Simulation summary

In$_2$Ga$_4$Sb$_3$As$_3$ (P3m1, trigonal) by PET-OMat-S (machine-learned potential) => energy of formation -0.19 eV per atom
PbGe$_2$Se$_3$ (Immm, orthorhombic) by MACE-MPA-0 (machine-learned potential) => volume 25.2 Å³ per atom
Ta$_2$Mo$_2$Co$_{11}$Ni (Amm2, orthorhombic), (001) in-plane biaxial strain of -1.5% by DFT-PBE => net moment 0.11 μB per atom
CuAlCr$_4$S$_8$ (F$\bar{4}$3m, cubic) by DFT-PBE => volume 17.7 Å³ per atom
FeCoPd$_2$ (F$\bar{4}$3m, cubic) by DFT-PBE => volume 13.8 Å³ per atom
GeSnO$_3$ (Pm$\bar{3}$m, cubic) by DFT-PBE => volume 13.3 Å³ per atom
Li$_2$AuGa (F$\bar{4}$3m, cubic) by rSCAN => density of states within about 0.2 eV of the Fermi level 0.283 states/eV per atom, mean Fermi velocity 10.81 10⁵ m/s
LaLuAl$_2$O$_6$ (R32, rhombohedral), +1% uniaxial strain parallel to [0001] by HSE06@PBE => computed smallest direct gap 7.229 eV
wurtzite beryllium oxide (P6$_3$mc, hexagonal), shear strain of +1.12% between the [0001] and [11$\bar{2}$0] directions by DFT-PBEsol => lowest optical phonon at the zone centre (negative if imaginary) 323.6 cm⁻¹, mean electronic relative permittivity 3.124 [experiment: unstrained BeO (P63mc): electronic permittivity = 2.9 (square of refractive index)]
TaW$_3$Ag (Cm, monoclinic) by EAM (force field) => volume 16.9 Å³ per atom
In3GaP2As2 (Cm), +4.5% biaxial strain in the (001) plane by HSE06@PBE (remark: doubtful: the step to a band edge, which was taken from another method's bands, may not hold here) => computed band gap 0.00 eV
ScAl$_3$O$_6$ (P$\bar{3}$m1, trigonal) by MACE-MPA-0 (machine-learned potential) => bulk modulus 196 GPa